Computed values

At the r2SCAN level, a (102) slab of SrAgAl6 (P4/mmm) (outermost layer Al, subsurface Al and Al) shows a surface energy γ of 0.95 J m⁻².
At the r²SCAN on a learned potential's paths level, zinc diffusion via vacancies in Zn2TiON2 (Cmc2_1) (ion charge: 2, path: the easiest) shows an activation barrier for hopping of 0.55 eV.
According to r2SCAN, a neutral palladium vacancy defect in Ca3Pd (Pnma) (Pd-rich limit) has a defect formation energy of 1.85 eV.
At the HSE06 level, a complex of a chlorine dopant on a tellurium site and a phosphorus dopant on a tellurium site in zinc telluride (remark: the host may rearrange around Cl_Te–P_Te(-2)) shows a spin magnetic moment in the -2 charge state of 0 μ_B.
At the r²SCAN+rVV10 with HSE06 band edges level, a cadmium vacancy defect in ordered Mg0.5Cd0.5Te (Pmc2_1) (remark: further charges may be stable) shows an emission FWHM at room temperature for electron capture in charge state -1 of 0.31 eV.
At the r2SCAN level, a (001) slab of Ta5Ge3 (I4/mcm) (outermost layer TaGe2, subsurface 2 Ta) shows a vacuum work function of 4.71 eV.
At the DD-RSH-CAM level, a cadmium interstitial in zinc-blende cadmium sulphide (F-43m) (remark: further charges may be stable) shows a (+1/+2) charge transition level above the VBM of 2.57 eV, a (+1/+2) charge transition level below the CBM of 0.11 eV, a (0/+1) charge transition level above the VBM of 2.66 eV and a (0/+1) charge transition level below the CBM of 0.03 eV.
At the r2SCAN level, the (11-21) surface of ScAgGe (P-62m) (ending in AgGe over Sc and, on the other side, ending in 2 Ge over 2 Sc) shows an averaged surface energy E_surf of 1.25 J m⁻² and a half the trace of the mean surface stress tensor (tensile positive) of 1.1 N/m.
At the r²SCAN+rVV10 with HSE06 band edges level, a sulfur dopant on an oxygen site in C6H3Cl2OTl (P2_1/c) (in equilibrium with the host's decomposition products) (remark: Its formation energy is below zero at every Fermi level, so either the crystal takes up this defect in bulk, or a competing phase that would limit it isn't listed) shows a formation energy at the VBM for charge state 0 of -0.23 eV, a formation energy at the VBM for charge state -1 of 3.67 eV and a formation energy at the VBM for charge state -2 of 8.06 eV.
According to PBE0, a complex of a lanthanum dopant on a calcium site and a fluorine interstitial in fluorite calcium fluoride has a pairing energy ((La_Ca–F_i)^{+1} from La_Ca^{+1} + F_i^{0}, positive means attraction) of 0.14 eV and a pairing energy ((La_Ca–F_i)^{0} from La_Ca^{+1} + F_i^{-1}, positive means attraction) of 0.89 eV.
According to r²SCAN+rVV10 with HSE06 band edges, a chlorine dopant on an oxygen site in α-lead(II) oxide (defect formation energy minimized over growth conditions) (remark: further charges may be stable) has a formation energy at the VBM for charge state +1 of 0.61 eV and a formation energy at the VBM for charge state -1 of 4.61 eV.
According to HSE06, a (021) slab of BaSiN2 (Cmce) (outermost layer SiN2, subsurface Ba, from the bulk band edges) has an ionisation energy of 4.32 eV.
At the r²SCAN with HSE06 band edges level, a sulfur vacancy defect in ordered MgSe0.5S0.5 (P3m1) (defect formation energy minimized over growth conditions) shows a defect formation energy with E_F halfway between the VBM and CBM of 1.04 eV.
According to r²SCAN with HSE06 band edges, an oxygen dopant on a fluorine site in strontium magnesium fluoride (Cmc2_1) (4a (0, 0.08, 0.57)) (remark: further charges may be stable) has a zero-phonon energy for electron capture at a centre of charge 0 of 4.72 eV, a lattice reorganization energy λ (e⁻ capture, initial q = 0) of 2.05 eV, a mean phonon energy of the q → q − 1 electron-capture transition with q = 0 of 44 meV, a HR factor S, lower limit (e⁻ capture, charge state 0) of 46.4, a classical energy barrier to non-radiative electron capture by the defect in charge state 0 of 0.87 eV and a luminescence peak if a centre of charge 0 captures an electron radiatively of 2.68 eV.
At the r2SCAN level, the (11-1) surface of Mg3PdO2(BO3)2 (C2/m) (ending in O over 2 O, from the bulk band edges) shows an electron affinity χ of 4.92 eV.
According to r2SCAN, Ti3VC2 (Imma) has a magnetization M of 0.00 μ_B/atom.
At the r²SCAN with HSE06 band edges level, S on N's site in Hf3O3N2 (Cm) (site 2a at 0.82 0 0.06) shows an E_ZPL (hole capture, initial charge 0) of 3.80 eV, an E_rel (h⁺ capture at q = 0) of 0.96 eV, an average vibrational quantum for hole capture by a center of charge 0 of 51 meV, a lower limit of the Huang-Rhys parameter for hole capture at q = 0 of 18.8, a classical barrier height E_b for nonradiative h⁺ capture at q = 0 of 2.11 eV and a PL band maximum ħω_max for radiative capture of a VBM hole in charge state 0 of 2.84 eV.
According to r²SCAN with HSE06 band edges, an oxygen vacancy defect in barium orthophosphate (R-3m) (18h site at (0.15, 0.85, 0.57), under the most favorable growth conditions for the defect) (remark: further charges may be stable) has a defect formation energy with E_F halfway between the VBM and CBM of 1.00 eV.
At the DD-RSH-CAM level, a nitrogen dopant on an oxygen site in Ba2(BO3)Br (P-3m1) shows a (0/+1) charge transition level above the VBM of 2.55 eV, a (0/+1) charge transition level below the CBM of 4.32 eV, a (−1/0) charge transition level above the VBM of 4.43 eV and a (−1/0) charge transition level below the CBM of 2.45 eV.
According to r²SCAN+rVV10 with HSE06 band edges, a titanium interstitial in Pb2Ti3O8 (C2/m) (remark: further charges may be stable) has a (+3/+4) charge transition level above the VBM of 1.94 eV and a (+3/+4) charge transition level below the CBM of 0.88 eV.
At the r2SCAN level, a (110) slab of K3Ta2AsS11 (Cc) (outermost layer 2 S, subsurface K and, on the other side, outermost layer S, subsurface KAsS) shows an averaged surface energy E_surf of 0.26 J m⁻², a height of occupied surface states above the valence-band maximum (VBM) of 0.22 eV, a depth of empty surface states below the conduction band minimum of 0.21 eV and a half the trace of the mean surface stress tensor (tensile positive) of 0.0 N/m.
According to r²SCAN+rVV10, MnNbSe4 (P2/m) has a M_tot (monolayer) of 3.88 μB per formula unit, a monolayer thickness excluding van der Waals radii of 3.10 angstrom, a layer strain upon isolation from the bulk of -0.4 %, an interlayer d-spacing of the bulk of 6.02 angstrom and a shortest interlayer contact of 3.63 angstrom.
According to HSE06, a complex of a hafnium dopant on an aluminum site and an yttrium dopant on an aluminum site in aluminum nitride has a pairing energy (Fermi level at the valence band maximum, positive means attraction) of -0.11 eV, a pairing energy (Fermi level in the middle of the gap, positive means attraction) of 0.00 eV, a pairing energy (Fermi level at the conduction band minimum, positive means attraction) of 0.69 eV and a pairing energy (neutral defects, positive means attraction) of 0.41 eV.
According to r²SCAN with HSE06 band edges, antisite selenium on the aluminum sublattice in Al2GeSe (I-42d) (remark: further charges may be stable) has a (−1/0) charge transition level above the VBM of 0.85 eV and a (−1/0) charge transition level below the CBM of 0.96 eV.
According to HSE06, a (100) slab of SmTiO3 (Pnma) (outermost layer 2 O, subsurface Sm, from the bulk band edges) (remark: 4f levels left out) has an electron affinity χ of 1.78 eV.
At the r2SCAN level, a complex of a fluorine dopant on an oxygen site and an oxygen vacancy defect in m-hafnia shows a pairing energy ((F_O–v_O)^{+3} from F_O^{+1} + v_O^{+2}, positive means attraction) of -0.37 eV, a pairing energy ((F_O–v_O)^{+2} from F_O^{+1} + v_O^{+1}, positive means attraction) of -0.23 eV, a pairing energy ((F_O–v_O)^{+1} from F_O^{+1} + v_O^{0}, positive means attraction) of 0.02 eV and a pairing energy ((F_O–v_O)^{0} from F_O^{+1} + v_O^{-1}, positive means attraction) of 0.32 eV.
At the r2SCAN level, a complex of a fluorine interstitial and a fluorine interstitial in 4H-silicon carbide (P6_3mc) shows a pairing energy ((F_i–F_i)^{0} from F_i^{-1} + F_i^{+1}, positive means attraction) of 1.76 eV and a pairing energy ((F_i–F_i)^{-2} from F_i^{-1} + F_i^{-1}, positive means attraction) of -0.42 eV.
According to DD-RSH-CAM, Ga on Ca's site in CaGa2Se4 (I422) (remark: further charges may be stable) has a (−1/+1) charge transition level above the VBM of 1.25 eV and a (−1/+1) charge transition level below the CBM of 1.87 eV.
At the r2SCAN level, a (001) slab of mercury(II) hydroxide fluoride (P2_12_12_1) (outermost layer Hg, subsurface OHF, from the bulk band edges) shows an electron affinity χ of 4.94 eV.
According to r2SCAN, a (31-1) slab of Co3In2O8 (C2/m) (outermost layer 2 O, subsurface Co) has an on-site magnetic moment μ of the outermost Co atoms of 1.87 μ_B.
At the r²SCAN with HSE06 band edges level, an oxygen vacancy defect in 2H-cuprous aluminate (P6_3/mmc) (remark: further charges may be stable) shows an emission FWHM at room temperature for electron capture in charge state +1 of 0.47 eV.
At the HSE06 level, P_i migration in aluminum arsenide (q=-1) shows an activation energy for 3D migration of 1.04 eV.